r2SCAN, with a whole hole run on Sc₂SBr₂ (P3m1, no. 156), element: S, hole: whole finished: first inflection point of the S K-edge with a full core hole = 2470.0 eV, photon energy of the first S K-edge NEXAFS peak (FCH) = 2471.58 eV, absorption cross-section at the first S K-edge peak with a full core hole = 0.119 Mb, energy of the strongest S K-edge peak (full core hole) = 2477.4 eV
r2SCAN, with a whole hole run on ZrSBr (Pmmn), element: S, hole: whole finished: first inflection point of the S K-edge with a full core hole = 2470.2 eV, photon energy of the first S K-edge NEXAFS peak (FCH) = 2473.05 eV, absorption cross-section at the first S K-edge peak with a full core hole = 0.130 Mb, energy of the strongest S K-edge peak (full core hole) = 2478.4 eV